formula	symmetry	case	theory	result
CoTiGe	-	film with its surfaces parallel to the (10-10) planes, about 10 Å thick, orientation given in the ordered crystal's axes, with palladium in place of the outermost cobalt	DFT (LDA)	electronic density of states near the Fermi level (within about 0.2 eV) 0.889 states/eV per atom
NiCoSi2	P21, No. 4	-	r²SCAN+rVV10	electronic density of states near the Fermi level (within about 0.2 eV) 0.389 states/eV per atom
WVGe4	P4/mmm, No. 123	-	DFT-PBEsol	electronic density of states near the Fermi level (within about 0.2 eV) 0.376 states/eV per atom; VRH shear modulus G 133.3 GPa; Hill Young's modulus EH 316.9 GPa; elastic stiffness c11 281.4 GPa; elastic stiffness c12 135.7 GPa; elastic stiffness c13 85.63 GPa
Zn2Ag3Sc (10-10) surface	P63/mmc, No. 194	11.6 Å thick layer	DFT-r2SCAN	electronic density of states near the Fermi level (within about 0.2 eV) 0.465 states/eV per atom
In4Ti5	I4/mmm, No. 139	-	DFT (LDA)	electronic density of states near the Fermi level (within about 0.2 eV) 0.822 states/eV per atom
NbTiZr2N4 (1 1 0) surface	P4mm, No. 99	11.1 Å thick layer	rev-vdW-DF2	electronic density of states near the Fermi level (within about 0.2 eV) 0.378 states/eV per atom
Ir2NbTiY (1 0 0) surface	I-4m2, No. 119	6.5 Å thick layer	r²SCAN+SOC	electronic density of states near the Fermi level (within about 0.2 eV) 0.953 states/eV per atom
NaCl-type BiGd	-	-	MS-B86bl	electronic density of states near the Fermi level (within about 0.2 eV) 0.140 states/eV per atom; largest local magnetic moment (spin contribution) 6.847 Bohr magnetons
Zn5Sc4Ca (1 0 1) surface	P4/mmm, No. 123	6.6 Å thick layer	r²SCAN+D3(BJ)	electronic density of states near the Fermi level (within about 0.2 eV) 0.930 states/eV per atom
CuAgS6	C2/m, No. 12	two-dimensional crystal, thickness 1 layer	TM	electronic density of states near the Fermi level (within about 0.2 eV) 0.357 states/eV per atom
TaYN2 (10-10) surface	R-3m, No. 166	4.6 Å thick layer	r²SCAN+SOC	electronic density of states near the Fermi level (within about 0.2 eV) 0.195 states/eV per atom
Ti4C2PSe (11-20) surface	P-6m2, No. 187	6.4 Å thick layer	DFT-r2SCAN	electronic density of states near the Fermi level (within about 0.2 eV) 0.506 states/eV per atom
AuRu4Sc5 (1 1 0) surface	P4/mmm, No. 123	9.1 Å thick layer	r²SCAN-L	electronic density of states near the Fermi level (within about 0.2 eV) 0.827 states/eV per atom
Ta10Ge7 (11-20) surface	P-31m, No. 162	7.7 Å thick layer	DFT-HSE06	electronic density of states near the Fermi level (within about 0.2 eV) 0.378 states/eV per atom
RhRuSrSi2 (1 0 0) surface	I-4m2, No. 119	8.3 Å thick layer	DFT-PBEsol	electronic density of states near the Fermi level (within about 0.2 eV) 0.612 states/eV per atom
GaPdLa	P-62m, No. 189	-	optB88-vdW	electronic density of states near the Fermi level (within about 0.2 eV) 0.662 states/eV per atom